Simulation summary

| Formula | Space group | Case | Theory | Result | measured |
|---|---|---|---|---|---|
| Ba2PbTiO6 | Fm-3m | - | HSE06 | theoretical band gap 2.60 eV | - |
| InAlP2 | R-3m | - | LDA | E_form -0.20 eV atom⁻¹ | - |
| HfZrMo2Si2 | Pmc21 | +0.8% biaxial strain in the (001) plane | r2SCAN | N(E) within ~0.4 eV of EF 0.429 states/eV per atom; ΔE vs. the undeformed cell 2.107 meV per atom; average of the two in-plane principal stresses (tension taken as positive) 2.619 GPa | - |
| wurtzite LaN | P63mc | - | r2SCAN | density ρ 5.793 g/cc; average nearest-neighbour interatomic distance 2.444 Å; unit cell dimension a 4.157 Å; unit-cell parameter c 5.859 Å; avg. NN distance at the La site (4 neighbors) 2.449 Å | LaN (cubic, Fm-3m): density 6.9 g/cm³ (theoretical) |
| Sn2Ge2Se5S3 | - | sheet | PBE | conduction-band effective mass 0.38 m_e | - |
| Ti9Nb | P-6m2 | -3% uniaxial strain along [0001] | r2SCAN | unit cell dimension a 2.955 Å; unit-cell parameter c 22.75 Å; density ρ 5.056 g/cc; average nearest-neighbour interatomic distance 2.831 Å; shortest bond length from Nb to its first coordination sphere 2.907 Å; longest Nb–neighbour distance in the first coordination sphere 2.955 Å | - |
| GeSnSTe | P4/mmm | - | PET-OMat-S (machine-learned potential) | E_form -0.10 eV atom⁻¹ | - |
| Ba4ZrMn3O12 | R-3m | - | r2SCAN | maximum atom-resolved spin moment 2.810 μB | - |